Within GW (G0W0@LDA), SnPtS4 [P3m1] is found to have a calculated energy band gap of 1.2 eV.

YAlN2 [R-3m] was studied in DFT-LDA, where its calculated energy band gap equals 0.5 eV.